Formula	System	Method	Remark	Result
Al2O3 on the Ga-terminated GaAs(001) surface	O atom (bonded to 2 Ga at 1.85 to 1.90 Å and 1 Al at 1.89 Å; 1.9 Å from the defect's centre; 0.1 Å into the amorphous Al2O3 from the interface) at a Ga dangling bond (backed by two As and one O) (charge +1; 1.1 Å into the GaAs from the interface) in a stack	r2SCAN ΔSCF on HSE06 geometries	atoms' shifts narrowly missed their lab check; one small model of the interface	XPS binding-energy shift of O 1s from the same atom's defect-free value 0.55 eV
shorted Zn0.67Mg0.33O thin-film capacitor (wurtzite structure, (0001) orientation) with ZrB2(0001) electrodes terminated by boron	8 cation planes thick, ordered alloy with zigzag chains of the rarer cation, AlB2-type ZrB2 strained to fit the film, abrupt single-domain model	r2SCAN+rVV10	not checked against measurements; carriers spilled into the film in r2SCAN+rVV10, so barriers and fields reflect a pinned band edge, not the interface	film-center-to-bulk ratio of out-of-plane polarization 107 %